First-principles data

At the derived from r2SCAN and from harmonic phonons (PBEsol) level, Ti2Li2CO2 in R-3m, no. 166 shows a volumetric heat capacity at 298 K (PBEsol, harmonic approximation) of 3.22 MJ/(m³·K).
According to r2SCAN meta-GGA, Ti4MoC4N in R-3m has a net magnetization of 0.00 μB/atom.
At the r2SCAN meta-GGA level, Ga2SiO5 in Pnnm, no. 58 shows an electron DOS mass of 0.38 mₑ, an effective electron mass mn* in the direction of lowest mass of 0.36 mₑ, a heaviest principal electron mass of 0.40 mₑ, an energy of the next band above the CBM at the same k-point, relative to the CBM of 2.55 eV, a hole density-of-states effective mass of 7.13 mₑ and a hole effective mass in the lightest direction of 3.38 mₑ.
At the r2SCAN meta-GGA level, B-Ta2O5 shows an optical dielectric constant of 5.14, a min. optical phonon freq. of 85 1/cm, a maximum phonon frequency ω_max at Γ (with NAC) of 986 1/cm, a highest principal index of refraction of 2.38 and a max. principal BEC of Ta of 8.07 e. Experimentally, Ta2O5 (phase not stated) has an electronic permittivity of 4.84 (refractive index squared).